DFT results

| crystal | system | functional | remark | result |
|---|---|---|---|---|
| α-cristobalite SiO<sub>2</sub>(101) slab with a single-silanol surface coverage of 4.9 per nm² | ordered monolayer of the silanetriol C11H26O3Si (O-H* + R-Si(OH)3 → O-Si(OH)2R* + H2O, R = undecyl), coverage 4.9 molecules nm⁻², 2 per surface cell | BEEF-vdW on rev-vdW-DF2 geometries | this kind of calculation missed its lab check; such changes were mostly too negative; the silanes aren't cross-linked | work function shift relative to the uncoated surface, from the vacuum potential step in the absence of band bending -0.12 eV |
| bare Cu(111) | ordered monolayer of the alkyne C8H6 (R-C≡CH → RCC* + ½ H2, R = phenyl), 5.21 molecules per nm², 2 per cell | BEEF-vdW on rev-vdW-DF2 geometries | this kind of calculation missed its lab check; such changes were mostly too negative | work function change upon coating -1.69 eV |
| bare α-Al2O3(0001) | ordered monolayer of the phosphonic acid C11H23O3P (R-PO(OH)2 → RPO3H* + H*, R = undec-10-enyl, H* on a surface anion), 5.11 molecules per nm², 1 per cell | optB88-vdW on rev-vdW-DF2 geometries | this kind of calculation missed its lab check; such changes were mostly too negative; protons moved, so the layer isn't quite the equation's product; includes a rearrangement of the surface | work function shift relative to the uncoated surface, from the vacuum potential step in the absence of band bending 0.25 eV |
| bare monoclinic WO3(001) | ordered monolayer of the thiol C8H18S (R-SH → RS* + H*, R = octyl, H* on a surface anion), 1.84 molecules per nm², 1 per cell | optB88-vdW on rev-vdW-DF2 geometries | this kind of calculation missed its lab check; such changes were mostly too negative; protons moved, so the layer isn't quite the equation's product | work function shift relative to the uncoated surface, from the vacuum potential step in the absence of band bending -1.21 eV |